Calculated properties

Mn4Ni3Co (Im-3m)
functional: HSE06
computed band gap: 0.00 eV

SnInZr4N2 (P-6m2)
functional: r²SCAN+D3(BJ)-ATM
computed band gap: 0.00 eV